First-principles data

crystal	space group	case	theory	remark	result
AlAs	F-43m, #216	in shear on (111) along [11-2], other stresses relaxed	r2SCAN	-	shear stress based on instantaneous area at a shear strain γ of 21% 5.10 GPa; shear stress based on instantaneous area at a shear strain γ of 24.5% 5.56 GPa; shear stress based on instantaneous area at a shear strain γ of 28% 5.97 GPa; shear stress based on instantaneous area at a shear strain γ of 31.5% 6.32 GPa; shear stress based on instantaneous area at a shear strain γ of 35% 6.59 GPa; shear stress based on instantaneous area at a shear strain γ of 38.5% 6.76 GPa
parallel bilayer of SnS2 sliding from AbC AbC to AbC BcA stacking	-	sites lettered from the bottom, anions in capitals	optB86b-vdW	not checked against measurements	unit-cell parameter frozen at the single-layer value 3.669 Å
clean (010) surface of orthorhombic NiSi (Pnma, b < a and b < c)	-	reaction Ru(tmm)(CO)3 → Ru(tmm)(CO)2* + CO* (Ru(tmm)(CO)3 = tricarbonyl(trimethylenemethane)ruthenium) at a full inhibitor layer of aniline (bound by aniline → C6H6N* + H*; 2.7 per nm²), less one molecule per cell,, 1.13 nm² cell, gas at 10 Pa	transition-state theory on rev-vdW-DF2//r2SCAN+rVV10	not checked against measurements; from a constrained structure, not a true saddle; other bonds change too; the slab has a lower form; the top may be a constrained point on the way into the layer; with estimated vibrations	Arrhenius activation energy at 250 °C, relative to the adsorbed state 0.92 eV; log10 of the surface reaction rate constant relative to the adsorbed state, k in s⁻¹, T = 250 °C 2.4; log10(k_rev/s⁻¹) at 250 °C 0.4; log10 of the site-normalised forward rate (s⁻¹) at 250 °C, reverse step neglected -4.5
AlF3⁻ + CO dissociation channel of gas-phase AlF3(CO)⁻	-	-	ωB97M-V//ωB97X-D3(BJ)	not checked against measurements	dissociation energy D_0 0.99 eV